DFT results

Crystal, Space group, System, Functional, Remark, Result
Co3PtSi8, "Cmmm, orthorhombic", at 4 GPa, DFT-LDA, -, density of states within about 0.4 eV of the Fermi level 0.285 states/eV per atom
Si7C6Ge, "R3m, rhombohedral", at 8 GPa, DFT-LDA, -, density of states within about 0.4 eV of the Fermi level 0.123 states/eV per atom
L10 AuAg, "P4/mmm, tetragonal", -, DFT (r2SCAN), -, density of states within about 0.4 eV of the Fermi level 0.289 states/eV per atom
Mo3ReS8, "Imm2, orthorhombic", +2% biaxial strain in the (001) plane, GFN1-xTB (tight binding), doubtful: it relaxed to a cell whose proportions differ from the given one's by over 8%, "density of states within about 0.4 eV of the Fermi level 0.223 states/eV per atom; energy relative to the unstrained cell 4.294 meV/atom; mean in-plane stress, positive in tension 1.837 GPa"
Hf2S2SeTe, "Pm, monoclinic", -1% uniaxial strain along [010], DFT (PBEsol), "doubtful: the average over energy may be far from the value at the Fermi level itself, and can even change the other way", density of states within about 0.4 eV of the Fermi level 0.341 states/eV per atom
TiNb3Rh6Al2, "P-3m1, trigonal", -, DFT (r2SCAN), -, density of states within about 0.4 eV of the Fermi level 0.764 states/eV per atom
YFeNi4Se8, F-43m, -, DFT (PBEsol), -, density of states within about 0.4 eV of the Fermi level 0.696 states/eV per atom; largest spin moment on one atom 2.881 μB; spin polarisation near the Fermi level 26.45 %
NaMo6Se8, R-3, +2% biaxial strain in the (10-10) plane, DFT (PBEsol), -, "density of states within about 0.4 eV of the Fermi level 0.528 states/eV per atom; energy relative to the unstrained cell 3.346 meV/atom; mean in-plane stress, positive in tension 1.550 GPa"
β-pyrochlore RbOs2O6, -, "+3% uniaxial strain along [001], other dimensions held", DFT (PBEsol), -, "density of states within about 0.4 eV of the Fermi level 0.637 states/eV per atom; energy relative to the unstrained cell 8.485 meV/atom; uniaxial stress, positive in tension 6.524 GPa"
NbReS2Te2, "Pmn2_1, orthorhombic", -, r2SCAN+rVV10, -, density of states within about 0.4 eV of the Fermi level 0.319 states/eV per atom
WTiV2O8, "C2/m, monoclinic", -, r2SCAN+rVV10, -, density of states within about 0.4 eV of the Fermi level 0.387 states/eV per atom; spin polarisation near the Fermi level 86.73 %; largest spin moment on one atom 1.623 μB
CoNi3Si8, Pmmm, +1% biaxial strain in the (001) plane, DFT (PBEsol), -, density of states within about 0.4 eV of the Fermi level 0.224 states/eV per atom
WSe3, "P6/mmm, hexagonal", -, DFT (PBE), -, density of states within about 0.4 eV of the Fermi level 0.753 states/eV per atom; shear modulus (Hill average) 29.35 GPa; Young's modulus (Hill average) 75.16 GPa; elastic constant C11 117.6 GPa; elastic constant C12 29.78 GPa; elastic constant C13 16.75 GPa
ReBiO4, "Cmcm, orthorhombic", "-3% uniaxial strain along [001], other dimensions held", DFT (PBE), -, density of states within about 0.4 eV of the Fermi level 0.224 states/eV per atom
TaW3Se8, "Pmm2, orthorhombic", +3% biaxial strain in the (010) plane, GFN1-xTB (tight binding), -, "density of states within about 0.4 eV of the Fermi level 0.277 states/eV per atom; energy relative to the unstrained cell 19.43 meV/atom; mean in-plane stress, positive in tension 5.343 GPa"
PbGe5, "C2/m, monoclinic", +3% uniaxial strain along [100], LAK, -, density of states within about 0.4 eV of the Fermi level 0.173 states/eV per atom
HfZr2CN2, C2/c, -, DFT-LDA, -, density of states within about 0.4 eV of the Fermi level 0.273 states/eV per atom
La5Pb3, "P6_3/mcm, hexagonal", on the lattice of La5Sn3, PBE+D3(BJ), -, density of states within about 0.4 eV of the Fermi level 1.058 states/eV per atom
IrO2, "Pa-3, cubic", -, DFT (PBE), -, density of states within about 0.4 eV of the Fermi level 0.603 states/eV per atom
Sb4P3I3, "Pm, monoclinic", at 2 GPa, DFT (r2SCAN), -, density of states within about 0.4 eV of the Fermi level 0.228 states/eV per atom
SnSi2CGe2, P3m1, at 5 GPa, WC+SOC, -, density of states within about 0.4 eV of the Fermi level 0.142 states/eV per atom
Co3NiSi8, C2/m, -3.6% uniaxial strain along [001], DFT (PBEsol), -, "density of states within about 0.4 eV of the Fermi level 0.263 states/eV per atom; energy relative to the unstrained cell 11.41 meV/atom; uniaxial stress, positive in tension -8.255 GPa"
Pb2CGe, "P3m1, trigonal", at 1 GPa, rev-vdW-DF2, -, density of states within about 0.4 eV of the Fermi level 0.382 states/eV per atom
CuRh2Se4, Fd-3m, -1% biaxial strain in the (110) plane, DFT (PBE), "doubtful: the average over energy may be far from the value at the Fermi level itself, and can even change the other way", density of states within about 0.4 eV of the Fermi level 0.439 states/eV per atom
TaTi3O8, C222, -, DFT (PBE), doubtful, density of states within about 0.4 eV of the Fermi level 0.367 states/eV per atom; spin polarisation near the Fermi level 27.91 %
ZrTiV4Si12, "P2, monoclinic", -, LAK, -, density of states within about 0.4 eV of the Fermi level 0.323 states/eV per atom
Co4Ni3Al7, "P3m1, trigonal", -, DFT (PBE), -, density of states within about 0.4 eV of the Fermi level 0.833 states/eV per atom; spin polarisation near the Fermi level -38.44 %; largest spin moment on one atom 1.415 μB
ThPd4Al8, "I4/mmm, tetragonal", on the lattice of ThCu4Al8, DFT (r2SCAN), -, density of states within about 0.4 eV of the Fermi level 0.303 states/eV per atom; shear modulus (Hill average) 90.10 GPa; Young's modulus (Hill average) 231.1 GPa; elastic constant C11 313.5 GPa; elastic constant C12 96.62 GPa; elastic constant C13 102.3 GPa
Ta2Ru2Ni3Si8, "R3m, rhombohedral", +1.5% biaxial strain in the (0001) plane, DFT (PBEsol), -, "density of states within about 0.4 eV of the Fermi level 0.489 states/eV per atom; energy relative to the unstrained cell 3.471 meV/atom; mean in-plane stress, positive in tension 2.475 GPa"
MoMnN, C2/c, -, DFT (PBE), -, density of states within about 0.4 eV of the Fermi level 0.840 states/eV per atom; spin polarisation near the Fermi level -3.17 %; largest spin moment on one atom 1.070 μB; energy relative to the I-4m2 order 11.59 meV/atom
LaAl3C3, P63/mmc, at 9 GPa, BLYP, -, density of states within about 0.4 eV of the Fermi level 0.182 states/eV per atom
BaSr2Nb3O9, P4/mmm, -2.25% biaxial strain in the (001) plane, DFT (PBEsol), doubtful, density of states within about 0.4 eV of the Fermi level 0.226 states/eV per atom; energy relative to the unstrained cell 17.90 meV/atom